First-principles data

Calculations on the (01-1) surface of CoAu2O5 (P-1, no. 2) with DFT (r2SCAN) yield a surface formation energy of 0.44 J/m².
Calculations on the (01-12) surface of Pb2CdBr6 (P-3, no. 147) with r2SCAN+rVV10 (remark: perhaps lowered by a distortion) yield a surface formation energy of 0.21 J/m².
With DFT (r2SCAN), we obtain for CaZn (Cmcm, no. 63) a modulus of rigidity (G) of 15 GPa and a Young's modulus E of 39 GPa.
Calculations on TiNiP (Pnma, no. 62) with OFR2 yield a volume of 12.2 Å^3/atom.
With hybrid DFT (HSE06), we obtain for ordered Mg0.75Cd0.25S (P-4m2, no. 115) a computed band-gap energy of 3.70 eV.
Calculations on the neutral V(Zn) defect in La4Pd3Zn (Pmm2, no. 25) with DFT (r2SCAN) yield a change in total cell magnetization due to one vacancy of 0.00 μB.
Calculations on Zr2SnC MAX phase (P6_3/mmc, no. 194) with DFT (r2SCAN) yield a net magnetization of 0.00 μB/atom.
Calculations on BaGaAlSe4 (P4/nbm, no. 125) with r2SCAN+rVV10 yield a volume of 28.6 Å^3/atom.
With hybrid DFT (HSE06), we obtain for Ba2(C3O3N3)(OCN) (P-1) a net magnetization of 0.00 μB/atom.
With DFT (r2SCAN), we obtain for the (010) surface of ZrGe2 (Cmcm, no. 63) (remark: on (010), next to Ge and Zr) an activation barrier E_a for dissociative adsorption of H2(g) calculated with the r2SCAN functional of 0.63 eV, a r2SCAN E_act for H2_ads dissociation of 0.71 eV, a TS energy for H2 bond scission calculated with the r2SCAN meta-GGA of 0.63 eV and a r²SCAN co-adsorption energy of adjacent H2 fragments of 0.49 eV.
With DFT (r2SCAN), we obtain for KBeAsO4 (I-4, no. 82) a formation energy of -2.09 eV per atom.
Calculations on Ca3Au2Pb3 (P-62m) with DFT (r2SCAN) yield a formation energy of -0.66 eV per atom.
Calculations on Y12Cu5Bi (Immm) with DFT (r2SCAN) yield a maximum local magnetic moment of 0.03 μB, a saturation magnetization of 0.02 T and a magnitude of the spin polarization at the Fermi level of 2 %.
Calculations on Sc4ZrN5 (I4/m, no. 87) with DFT (r2SCAN) yield a volume of 11.5 Å^3/atom.
Calculations on CuCd2GaTe4 (I-4, no. 82) with hybrid DFT (HSE06) yield a computed band-gap energy of 1.26 eV.
With the study of a defect in DD-RSH-CAM (with r2SCAN's lattice and size correction), we obtain for the Cu(i) defect in ZnO a min(E_T − E_V, E_C − E_T) for the deepest defect level in DD-RSH-CAM of 1.19 eV.